First-principles data

Ni3CoHf2Si4 (P-4m2), neutral antisite nickel on the hafnium sublattice, relative to the pure elements, supercell of 40 atoms by DFT (PBEsol) → formation energy E_f 3.36 eV
Sn2CdPbSe4 (P-1), neutral copper interstitial defect, relative to the pure elements, supercell of 32 atoms by GAM (remark: doubtful: it includes the strain energy of another functional's geometry) → formation energy E_f 1.86 eV
Rb4K2Fe2O5 (Cm), neutral O vacancy (site 3 of 3), 26-atom cell, from the pure elements by SOGGA (remark: doubtful: it includes the strain energy of another functional's geometry) → formation energy E_f 4.68 eV
SnCuBa (P-6m2), neutral tin interstitial, relative to the pure elements, supercell of 24 atoms by BEEF-vdW (remark: doubtful: it includes the strain energy of another functional's geometry) → formation energy E_f 0.41 eV
ordered Sn0.5Ge0.5Se0.5Te0.5 (Pm), neutral germanium vacancy defect, relative to the pure elements, supercell of 32 atoms by DFT (PBEsol) → formation energy E_f 0.62 eV
Pt4Ti3Si4 (C2/m), neutral antisite platinum on the titanium sublattice (13-fold site), relative to the pure elements, supercell of 33 atoms by DFT (PBEsol) → formation energy E_f 1.60 eV
TiHfSi (Pnma), neutral titanium interstitial, relative to the pure elements, supercell of 24 atoms by TPSS (remark: doubtful: it includes the strain energy of another functional's geometry) → formation energy E_f 4.36 eV
Al3CoSc2 (P63/mmc), neutral antisite cobalt on the scandium sublattice, relative to the pure elements, supercell of 36 atoms by r2SCAN+rVV10 (remark: doubtful: it includes the strain energy of another functional's geometry) → formation energy E_f 1.68 eV
SrTe2 (Pnma), neutral strontium vacancy defect, 24-atom host supercell, Sr-rich regime by r2SCAN meta-GGA → formation energy E_f 5.23 eV
RbGaHf2O6 (P4/mmm), neutral O vacancy (4-fold site), 30-atom cell, from the pure elements by r2SCAN meta-GGA → formation energy E_f 2.28 eV
Zn3Cu2 (Fdd2), neutral carbon interstitial defect, 30-atom host supercell, Zn-rich regime by HSE06 hybrid DFT (remark: doubtful: it includes the strain energy of another functional's geometry) → formation energy E_f 3.93 eV
Bi2MnGeS6 (R3), neutral antisite manganese on the bismuth sublattice (site 2 of 2), relative to the pure elements, supercell of 30 atoms by AM05 (remark: not the ground state; doubtful: it includes the strain energy of another functional's geometry) → formation energy E_f 1.00 eV
Pd6WMg (P4/mmm), neutral antisite palladium on the tungsten sublattice, relative to the pure elements, supercell of 32 atoms by DFT (PBEsol) → formation energy E_f 0.30 eV
GaZn3O4 (I-42m), neutral antisite gallium on the zinc sublattice (site 1 of 2), relative to the pure elements, supercell of 32 atoms by HSE06 hybrid DFT (remark: doubtful: it includes the strain energy of another functional's geometry) → formation energy E_f 1.00 eV
Ga3In4As2Sb5 (P1), neutral antisite antimony on the gallium sublattice (next to 3 As and 3 Sb), relative to the pure elements, supercell of 28 atoms by BEEF-vdW (remark: doubtful: it includes the strain energy of another functional's geometry) → formation energy E_f 0.43 eV
Zr2O (P-31m), neutral O vacancy (site 1 of 2), 27-atom cell, Zr-rich by DFT (PBEsol) → formation energy E_f 0.21 eV
Sc5SiTe5 (P-1), neutral scandium vacancy defect (site 2 of 3), relative to the pure elements, supercell of 33 atoms by MACE-MPA-0 (machine-learned potential) → formation energy E_f 2.94 eV
sodium hexafluorotitanate (P-31m), neutral lithium interstitial defect, relative to the pure elements, supercell of 27 atoms by SevenNet-l3i5 (machine-learned potential) → formation energy E_f -1.78 eV
BiY6Mg5 (Immm), neutral yttrium vacancy defect (next to 2 Bi, 6 Mg and 6 Y), relative to the pure elements, supercell of 24 atoms by DFT (PBEsol) → formation energy E_f 1.40 eV
ordered Sn0.75Ge0.25O2 (Cm), neutral oxygen interstitial, relative to the pure elements, supercell of 36 atoms by MACE-MPA-0 (machine-learned potential) → formation energy E_f 1.45 eV
ZnPtRhHf (I-4m2), neutral antisite platinum on the zinc sublattice, relative to the pure elements, supercell of 32 atoms by r2SCAN meta-GGA → formation energy E_f -0.17 eV
KSb2Se4 (P-1), neutral antimony vacancy defect (3-fold site), relative to the pure elements, supercell of 28 atoms by HSE06 hybrid DFT (remark: doubtful: it includes the strain energy of another functional's geometry) → formation energy E_f 2.11 eV
ordered Sn0.75Ge0.25S0.5Se1.5 (P3m1), neutral antisite germanium on the sulfur sublattice (site 1 of 2), relative to the pure elements, supercell of 36 atoms by DFT-LDA (remark: doubtful: it includes the strain energy of another functional's geometry) → formation energy E_f 2.04 eV
MgRh6Si4 (P-6m2), neutral Si-on-Rh antisite (5-fold site), 33-atom cell, from the pure elements by DFT-LDA (remark: doubtful: it includes the strain energy of another functional's geometry) → formation energy E_f 1.18 eV
GaCu2Ni3 (Cmmm), neutral antisite gallium on the copper sublattice, relative to the pure elements, supercell of 36 atoms by DFT (PBEsol) → formation energy E_f -1.13 eV
PtHfGe (Pnma), neutral germanium interstitial, relative to the pure elements, supercell of 24 atoms by SCAN+rVV10 (remark: doubtful: it includes the strain energy of another functional's geometry) → formation energy E_f 4.97 eV
Sr4LiB3N6 (Im-3m), neutral nitrogen vacancy defect, relative to the pure elements, supercell of 28 atoms by HSE06 hybrid DFT (remark: doubtful: it includes the strain energy of another functional's geometry) → formation energy E_f 4.03 eV
Ag2Pd4La (I4/mmm), neutral antisite silver on the palladium sublattice, relative to the pure elements, supercell of 28 atoms by SOGGA (remark: doubtful: it includes the strain energy of another functional's geometry) → formation energy E_f 0.15 eV
Sr2CaIr (Pnma), neutral Xe interstitial, 32-atom cell, from the pure elements by DFT (PBEsol) → formation energy E_f 3.16 eV
TaWSe4 (P-6m2), neutral F interstitial, 24-atom cell, from the pure elements by DFT-LDA (remark: doubtful: it includes the strain energy of another functional's geometry) → formation energy E_f -1.61 eV
ScK2SbTe4 (P2/m), neutral antimony vacancy defect, relative to the pure elements, supercell of 32 atoms by HSE06 hybrid DFT (remark: doubtful: it includes the strain energy of another functional's geometry) → formation energy E_f 3.10 eV
Be4B (P4/nmm), neutral B vacancy, 40-atom cell, B-rich by DFT (PBEsol) → formation energy E_f 2.21 eV